Calculated properties

Ca2PtP in Amm2, (010) surface, 8.6 Å film; SevenNet-l3i5 (machine-learned potential); surface energy: 0.72 J/m2
VPd7(100) surface in I4/mmm, 3.9 Å film; r²SCAN+rVV10; density of states within about 0.2 eV of the Fermi level: 0.787 states/eV per atom
ordered TiMoS3.5Te0.5 in P3m1, neutral Mo antisite on the Ti site (6-fold site), 36-atom cell; rVV10 (remark: doubtful: the cell isn't fully relaxed); density of states within about 0.4 eV of the Fermi level: 0.413 states/eV per atom; spin polarisation near the Fermi level: 11.96 %; net spin moment of the cell: 2.125 μB; largest spin moment on one atom: 0.307 μB
Rb4BeP2, slab model of the (11-20) surface, about 9 Å thick (on the ordered crystal's own axes), with Mg for the outermost Be; r2SCAN; electron affinity: 2.15 eV